{"formula": "clean W(110) surface", "case": "one impact of a neutral 25 eV Cl atom, projectile launched perpendicular to the surface, aimed to miss top-layer tungsten by 0.87 Å and tungsten 2.1 Å deep by 0.84 Å, 0 K substrate, depths taken from the highest host atom, negative above it", "xc": "r2SCAN molecular dynamics", "remark": "one trajectory, not a mean", "increase in potential energy at t = 31.5 fs [eV]": 2.31, "increase in potential energy at t = 38.7 fs [eV]": 2.11, "increase in potential energy at t = 45.4 fs [eV]": -0.45, "increase in potential energy at t = 51.7 fs [eV]": 1.10, "increase in potential energy at t = 58.2 fs [eV]": 2.95, "increase in potential energy at t = 64.8 fs [eV]": 3.81}
{"formula": "the (43-73) twin boundary in WC-type TaN", "xc": "PBEsol + Landauer transport", "remark": "the same calculation in r2SCAN missed its lab check on pure metals' clean boundaries; sensitive to the cell, as the crystal has few channels", "areal resistance [fΩ m²]": 38.1, "R̄ [%]": 62.5, "area-normalised Landauer conductance, G/A [×10¹⁵ S/m²]": 0.01640}
{"formula": "gas-phase dissociation CH2C≡CH → CH2C + CH", "case": "parent molecule: propargyl radical", "xc": "PBE0-D3(BJ)//ωB97X-D3(BJ)", "remark": "not checked against measurements", "BDE(0 K) [eV]": 7.13}
{"formula": "one H atom captured in an O vacancy in a-InGaZnO_x (In:Ga:Zn = 2:1:3)", "case": "average over sites", "xc": "HSE06 (relaxed in HSE06)", "remark": "a learned potential made the glass; not checked against measurements; the RPA puts such levels lower in energy; leaves out sites that trap nothing, so probably too deep for the whole film; some of its traps are shallow in r2SCAN, and may ionise in a larger cell", "charge-state transition level (+/−) under the CBM [eV]": -0.78}
{"formula": "NiSi2", "sg": "Fm-3m", "case": "antisite disorder, long-range order parameter 0.89, where 1 is ordered and 0 random", "xc": "PBEsol", "RMS atomic displacement from lattice sites [Å]": 0.12, "largest principal strain against the perfect crystal at equal volume (in any cell, uncertain by up to 2 points) [%]": 0.6}
{"formula": "the gas-phase reaction Hf(CH3O)(MeCp)2(CH3) → Hf(MeCp)2(CH3) + CH3O", "xc": "ωB97M(2)//PBE0-D3(BJ)", "remark": "not checked against measurements", "reaction enthalpy at 298 K [kJ/mol]": 451.3}
{"formula": "amorphous WO₃ surface (4.1 OH nm⁻²) representing the native oxide on W compared with the amorphous HfO₂ surface (6.7 OH nm⁻²)", "case": "initial uptake of tetrakis(dimethylamido)hafnium with no inhibitor, p_precursor = 10 Pa", "xc": "transition-state theory on r2SCAN+rVV10 (no better than guessing on published processes)", "remark": "this method missed its lab check on sticking probabilities; first steps on ideal surfaces, not a film's selectivity; one patch of a glass that a learned potential made; this approach missed its lab check on selectivity; uptake on oxidised W may be too high", "log10 of the uptake rate ratio, surface-oxidized W versus HfO₂, 150 °C": 0.0, "log10 of the uptake rate ratio, surface-oxidized W versus HfO₂, 250 °C": 0.0, "log10 of the uptake rate ratio, surface-oxidized W versus HfO₂, 350 °C": 0.0}
{"formula": "atomic F adsorbed on Mo(110) precovered with 3.6 F per nm²", "case": "1.12 nm² cell", "xc": "RPBE//rev-vdW-DF2", "remark": "the same calculation in rev-vdW-DF2 missed its lab check on clean surfaces", "E_ads (negative if bound) [eV]": -4.77, "adsorption energy relative to that on the clean surface (positive = destabilized) [eV]": -0.15}
{"formula": "a-In–Ga–Zn–O with cation ratio In:Ga:Zn = 3:1:2", "case": "36 In atoms, no defects, quench #4", "xc": "r²SCAN", "remark": "not checked against measurements; a learned potential made the glass", "mean initial-state ΔEB(In 1s) for the 16 sites with In–O coordination number 5 (zero at the mean of all In sites) [eV]": 0.14, "mean initial-state ΔEB(In 1s) for the 19 sites with In–O coordination number 6 (zero at the mean of all In sites) [eV]": -0.14}
{"formula": "alpha-quartz SiO₂", "case": "Sb_{Si} defect, total magnetic moment 1 μB for q = 0 and 0 μB for q = -1, metastable configuration at q = 0", "xc": "r²SCAN", "ΔQ (0/-1) [amu^½ Å]": 4.01, "peak atomic displacement for the 0/-1 charge-state pair [Å]": 0.26}
{"formula": "hydrogen transfer from C₂H₅* to the Sc/Si-terminated ScSi(010) surface (c < a < b axis convention) to give CH₃CH* and H*", "xc": "rev-vdW-DF2", "r(C···H) of the scissile bond in the transition structure [Å]": 1.85, "imaginary frequency of the transition state (magnitude, rigid slab) [cm-1]": 884, "q_Bader(ads) at the TS [e]": -1.21, "zero-point vibrational energy correction to the forward reaction barrier [eV]": -0.23}
{"formula": "diamond cubic Si", "case": "Pt_{Si}-Cᵢ pair, charge -1, spin 1/2, about Cs symmetry, nucleus: Si with 4 Si at 2.30 to 2.36 Å, 3.36 Å from the atom with the most spin, mean of 2 alike", "xc": "DD-PBE0 on HSE06 geometries", "Voronoi atomic spin population ρ [electrons]": 0.028}
{"formula": "acid dissociation [AlF₃(H₂O)₃] ⇌ [AlF₃(OH)]⁻ + H⁺ + 2 H₂O in water", "xc": "ωB97M-V/C-PCM//B3LYP-D4 with no outer waters and a literature proton hydration energy", "remark": "the same calculation in ωB97M-V/SMD missed its lab check", "ionisation constant pKa at 25 °C": -1.5}
{"formula": "an O vacancy with added F near the interface of amorphous Al2O3 on amorphous InGaZnO4", "case": "0.2 Å into the amorphous InGaZnO4 from interface 1", "xc": "r²SCAN", "remark": "one site in one model; a lower structure may be missing; not checked against measurements", "binding energy of F relative to interstitial F at 6.3 Å into the amorphous InGaZnO₄, positive for bound, EF at the a-InGaZnO₄ VBM [eV]": 0.87, "binding energy (positive if bound) relative to interstitial F 6.3 Å into the amorphous InGaZnO₄, Fermi level at mid-gap of amorphous InGaZnO₄ [eV]": 1.65}
{"formula": "polar Pca2₁ phase of Hf₀.₅Zr₀.₅O₂ with 3.12 cat.% Gd and F on 1.56% of anion sites", "case": "unstressed, one Zr₁₆Hf₁₅GdO₆₃F SQS, +P to −P along the lowest unconstrained path located, 32 f.u. switched", "xc": "r2SCAN+rVV10", "remark": "not checked against measurements", "energy barrier for polarization reversal [meV per formula unit]": 54.7}
{"formula": "Cl-terminated Si(001)-(2×1) with one subsurface Ge atom directly below the reaction site", "case": "reaction SiCl2(g) + Cl* → SiCl3* (insertion in a surface bond) at a surface Si atom, 2.36 nm² surface cell", "xc": "r2SCAN+rVV10", "new Si-Si bond length in the product [Å]": 2.36, "formed Si-Cl bond length in the final state (FS) [Å]": 2.05}